Simulation summary

Rb4TlF5 (I4) / r²SCAN / conduction-band density-of-states effective mass 1.8 m_e / NC (300 K) 6.2e+19 cm⁻³ / gap to the next-higher conduction band 0.70 eV / mh* 2.0 m_e / valence band DOS mass 5.9 m_e / effective density of states at the valence band edge at 300 K 3.6e+20 cm⁻³
NaCeCl4 (P-1) / r2SCAN+U / conduction-band density-of-states effective mass 19 m_e / NC (300 K) 2.2e+21 cm⁻³ / spacing of the two lowest conduction bands in the spin channel of the CBM 0.03 eV / absolute energy difference between the majority- and minority-spin conduction band edges 0.86 eV / valence band DOS mass 23 m_e / effective density of states at the valence band edge at 300 K 2.7e+21 cm⁻³
NbMnCoAl (F-43m) / r²SCAN / conduction-band density-of-states effective mass 3.4 m_e / NC (300 K) 1.6e+20 cm⁻³ / gap to the next-higher conduction band 0.04 eV / mh* 0.80 m_e / valence band DOS mass 2.4 m_e / effective density of states at the valence band edge at 300 K 9.6e+19 cm⁻³
tin disulfide (SnS2) (R-3m) / r2SCAN+rVV10 / conduction-band density-of-states effective mass 1.5 m_e / NC (300 K) 4.6e+19 cm⁻³ / gap to the next-higher conduction band 3.22 eV / mh* 0.97 m_e / valence band DOS mass 7.6 m_e / effective density of states at the valence band edge at 300 K 5.3e+20 cm⁻³
LaAgTe2 (P2_1/c) / r2SCAN+rVV10 / conduction-band density-of-states effective mass 0.43 m_e / NC (300 K) 7.1e+18 cm⁻³ / gap to the next-higher conduction band 0.77 eV / mh* 0.37 m_e / valence band DOS mass 0.51 m_e / effective density of states at the valence band edge at 300 K 9.2e+18 cm⁻³
Na4BeF6 (Cc) / r²SCAN / conduction-band density-of-states effective mass 0.63 m_e / NC (300 K) 1.3e+19 cm⁻³ / gap to the next-higher conduction band 1.34 eV / valence band DOS mass 46 m_e / effective density of states at the valence band edge at 300 K 7.7e+21 cm⁻³ / valence-band separation Ev1 − Ev2 0.00 eV
Cs2BeS2 (P2_1/c) / r2SCAN+rVV10 / conduction-band density-of-states effective mass 0.43 m_e / NC (300 K) 7e+18 cm⁻³ / gap to the next-higher conduction band 0.11 eV / mh* 4.0 m_e / valence band DOS mass 6.1 m_e / effective density of states at the valence band edge at 300 K 3.7e+20 cm⁻³
NaLi3Ce2Se6 (C2/m) / r²SCAN / conduction-band density-of-states effective mass 45 m_e / NC (300 K) 7.6e+21 cm⁻³ / gap to the next-higher conduction band 0.00 eV / mh* 1.2 m_e / valence band DOS mass 3.7 m_e / effective density of states at the valence band edge at 300 K 1.8e+20 cm⁻³
RbCuSe4 (P2_12_12_1) / r2SCAN+rVV10 / conduction-band density-of-states effective mass 2.6 m_e / NC (300 K) 1e+20 cm⁻³ / gap to the next-higher conduction band 0.00 eV / mh* 2.7 m_e / valence band DOS mass 4.6 m_e / effective density of states at the valence band edge at 300 K 2.5e+20 cm⁻³
C12H17ClN2OS (P-1) / r2SCAN+rVV10 / conduction-band density-of-states effective mass 9.7 m_e / NC (300 K) 7.6e+20 cm⁻³ / gap to the next-higher conduction band 0.01 eV / valence band DOS mass 16 m_e / effective density of states at the valence band edge at 300 K 1.6e+21 cm⁻³ / valence-band separation Ev1 − Ev2 0.33 eV
Na3PS3 (P2_13) / r²SCAN / conduction-band density-of-states effective mass 5.7 m_e / NC (300 K) 3.4e+20 cm⁻³ / gap to the next-higher conduction band 0.00 eV / mh* 9.0 m_e / valence band DOS mass 16 m_e / effective density of states at the valence band edge at 300 K 1.5e+21 cm⁻³
AcBiOS2 (P4/nmm) / r²SCAN / conduction-band density-of-states effective mass 1.3 m_e / NC (300 K) 3.6e+19 cm⁻³ / gap to the next-higher conduction band 0.00 eV / mh* 1.0 m_e / valence band DOS mass 4.2 m_e / effective density of states at the valence band edge at 300 K 2.2e+20 cm⁻³
K2TcF6 (P42/mnm) / r²SCAN / conduction-band density-of-states effective mass 35 m_e / NC (300 K) 5.2e+21 cm⁻³ / spacing of the two lowest conduction bands in the spin channel of the CBM 0.00 eV / absolute energy difference between the majority- and minority-spin conduction band edges 1.34 eV / mh* 48 m_e / valence band DOS mass 21 m_e
TlSmGeBr6 (P312) / r2SCAN+rVV10 / conduction-band density-of-states effective mass 4.3 m_e / NC (300 K) 2.2e+20 cm⁻³ / gap to the next-higher conduction band 0.07 eV / mh* 1.5 m_e / valence band DOS mass 1.5 m_e / effective density of states at the valence band edge at 300 K 4.8e+19 cm⁻³
AgCd3PS6 (Cc) / r²SCAN / conduction-band density-of-states effective mass 0.40 m_e / NC (300 K) 6.4e+18 cm⁻³ / gap to the next-higher conduction band 0.30 eV / mh* 1.8 m_e / valence band DOS mass 3.6 m_e / effective density of states at the valence band edge at 300 K 1.7e+20 cm⁻³
LaBiO2Cl2 (P4mm) / r²SCAN / conduction-band density-of-states effective mass 0.34 m_e / NC (300 K) 5.1e+18 cm⁻³ / gap to the next-higher conduction band 1.33 eV / mh* 1.9 m_e / valence band DOS mass 4.5 m_e / effective density of states at the valence band edge at 300 K 2.4e+20 cm⁻³
LaMoB4 (Pbam) / r²SCAN / conduction-band density-of-states effective mass 1.6 m_e / NC (300 K) 5.1e+19 cm⁻³ / gap to the next-higher conduction band 0.00 eV / mh* 0.63 m_e / valence band DOS mass 1.4 m_e / effective density of states at the valence band edge at 300 K 4.2e+19 cm⁻³
Sr3NiInO6 (P2_1/c) / r2SCAN+U / conduction-band density-of-states effective mass 4.1 m_e / NC (300 K) 2.1e+20 cm⁻³ / spacing of the two lowest conduction bands in the spin channel of the CBM 0.00 eV / absolute energy difference between the majority- and minority-spin conduction band edges 1.56 eV / mh* 5.8 m_e / valence band DOS mass 5.0 m_e
BPBr6 (Pnma) / r2SCAN+rVV10 / conduction-band density-of-states effective mass 2.4 m_e / NC (300 K) 9.3e+19 cm⁻³ / gap to the next-higher conduction band 0.00 eV / mh* 7.3 m_e / valence band DOS mass 11 m_e / effective density of states at the valence band edge at 300 K 9.4e+20 cm⁻³
Li2BaSbH (Cmcm) / r²SCAN / conduction-band density-of-states effective mass 0.47 m_e / NC (300 K) 8e+18 cm⁻³ / gap to the next-higher conduction band 0.40 eV / mh* 0.32 m_e / valence band DOS mass 0.50 m_e / effective density of states at the valence band edge at 300 K 8.8e+18 cm⁻³
Rb2ZnBiH (P2_1/m) / r2SCAN+rVV10 / conduction-band density-of-states effective mass 0.57 m_e / NC (300 K) 1.1e+19 cm⁻³ / gap to the next-higher conduction band 0.27 eV / mh* 0.36 m_e / valence band DOS mass 3.1 m_e / effective density of states at the valence band edge at 300 K 1.4e+20 cm⁻³
Cs3Fe2Cl9 (P-3m1) / r2SCAN+U+rVV10 / conduction-band density-of-states effective mass 6.1 m_e / NC (300 K) 3.8e+20 cm⁻³ / spacing of the two lowest conduction bands in the spin channel of the CBM 0.04 eV / mh* 2.8 m_e / valence band DOS mass 7.0 m_e / effective density of states at the valence band edge at 300 K 4.6e+20 cm⁻³
Rb2GdTmS4 (P-3m1) / r2SCAN+rVV10 / conduction-band density-of-states effective mass 1.2 m_e / NC (300 K) 3.3e+19 cm⁻³ / spacing of the two lowest conduction bands in the spin channel of the CBM 0.03 eV / mh* 1.1 m_e / valence band DOS mass 3.4 m_e / effective density of states at the valence band edge at 300 K 1.6e+20 cm⁻³
potassium pyrosulfate (K2S2O7) (C2/c) / r²SCAN / conduction-band density-of-states effective mass 0.59 m_e / NC (300 K) 1.1e+19 cm⁻³ / gap to the next-higher conduction band 1.08 eV / mh* 31 m_e / valence band DOS mass 27 m_e / effective density of states at the valence band edge at 300 K 3.5e+21 cm⁻³